Computed values

Within rev-vdW-DF2, AlF3 adsorbed on Al-terminated γ-TiAl(110) (remark: this method missed its lab check on binding energies) is found to have a harmonic free energy of adsorption at 10 Pa (200 °C) of -0.92 eV, a harmonic free energy of adsorption at 10 Pa (300 °C) of -0.67 eV and a harmonic free energy of adsorption at 10 Pa (400 °C) of -0.42 eV. the reaction MoI3* → MoI2* + I* on Mo(110) was studied in rev-vdW-DF2 (remark: this method puts whole depositions too far uphill; a bond is so stretched that an adsorbate may be little more than its pieces), where its reaction energy (each species adsorbed separately) equals -0.34 eV. Within r²SCAN, interstitial H in amorphous In-Ga-Zn oxide (In:Ga:Zn = 3:1:1) (charge +1, as a hydroxyl whose O is bonded to In at 2.12 Å, In at 2.18 Å, with the next O 1.63 Å from H) (remark: a learned potential made the glass; this method's wavenumbers just missed their lab check) is found to have a harmonic O-H stretch wavenumber of 3111 cm-1, a O-H bond length of 0.992 Å and a Bader charge of H of 0.62 e. gaseous ZrOF2 (name: difluorooxozirconium) was studied in ωB97M-V//ωB97X-D3(BJ), where its change in the cation's energy on relaxing from the neutral's geometry equals -0.87 eV and its change in the anion's energy on relaxing from the neutral's geometry equals -0.12 eV.